Calculated properties

Compound & Symmetry & Case & Method & Remark & Result \\
\hline
NbTi₅C₆ (niobium titanium carbide) & #12 & - & DFT (PBEsol) & - & Debye temperature derived from elastic moduli 922.3 K \\
MoS₃Se₅W₃ & #6 & neutral sulfur interstitial (Sᵢ), 24-atom cell & r2SCAN+D3(BJ) & - & maximum host-atom displacement Δr_max 1.730 Å \\
Y8C3N & R-3m & - & r2SCAN meta-GGA & - & density of states within about 0.4 eV of the Fermi energy 0.692 states/eV per atom \\
Nb₆Mn₃O₁₁ (niobium manganese oxide) & #164 & neutral oxygen monovacancy (VO) (next to 4 Nb), 40-atom cell & DFT (PBEsol) & not the ground state; doubtful: the moment doesn't fit the electron count, so bands are partly filled on this k-mesh & total spin moment m_s of the cell 29.19 μ_B; maximum spin magnetic moment on a single atom 4.131 μ_B \\
Cu4CrFeSi2Se8 & Amm2 & - & MACE-MPA-0 (machine-learned potential) & - & E_form -0.26 eV/atom \\
CuNi₅Sb₂ (copper nickel antimonide) & #139 & - & DFT (PBEsol) & - & E_form -0.13 eV/atom \\
HfZrTi₂N₄ (hafnium zirconium titanium nitride) & #99 & substitutional lead on the titanium site (PbTi) (site 2 of 2), 1 in 8 & AM05 & - & density of states within about 0.4 eV of the Fermi energy 0.362 states/eV per atom \\
TaIr intermetallic & #141 & - & PET-OMat-S (machine-learned potential) & without LO-TO splitting & highest-frequency Γ mode without LO–TO splitting 196 1/cm \\
S₃Sb₄SeTe₂ & #160 & - & MACE-MPA-0+D3(BJ) (machine-learned potential) & - & elastic constant C44 23.33 GPa; ν (Hill average) 0.293 \\
MgCdZnS₃ (magnesium cadmium zinc sulfide) & #44 & - & HSE06 hybrid DFT & - & cell parameter a 3.989 Å; unit-cell edge length b 3.991 Å; cell length c 17.04 Å; theoretical density 3.651 g cm⁻³; nearest-neighbor distance averaged over all atoms 2.423 Å; separation of the closest pair of atoms 2.374 Å \\
CaRu₄Ge₆ (calcium ruthenium germanide) & #121 & (100) surface plane, 9.7 Å film & DFT (PBEsol) & - & work function Φ 4.15 eV \\
Ta6Mo5Co & Immm & - & N12 & - & density of states within about 0.4 eV of the Fermi energy 0.665 states/eV per atom \\
Ti₂Rh intermetallic & #139 & (110) surface plane, 6.4 Å film & r2SCAN meta-GGA & - & E_surf 2.29 J/m^2 \\
Al₂AsIn₂Sb₃ & #115 & neutral aluminum monovacancy (VAl), 32-atom cell, from the pure elements & DFT-LDA & doubtful: it includes the strain energy of another functional's geometry & E_form 2.77 eV \\
RbKAuBr₄ (rubidium potassium gold bromide) & #47 & - & PET-OMAD-S (machine-learned potential) & - & E_form -1.17 eV/atom \\
IrCo₇ intermetallic & #166 & (112̄0) surface plane, 3.8 Å film & DFT (PBEsol) & - & total magnetic moment per atom 1.59 μ_B/atom \\